Calculated properties

MgZnTe2 (space group P3m1, No. 156), V_Zn^0 center, relative to the pure elements, supercell of 36 atoms; PW91 (remark: doubtful: it includes the strain energy of another functional's geometry); formation energy E_f 2.28 eV
HfTa2Nb3N6 (space group Pm, No. 6), V_Nb^0 center (site 1 of 3), relative to the pure elements, supercell of 24 atoms; LDA (remark: doubtful: it includes the strain energy of another functional's geometry); formation energy E_f 2.39 eV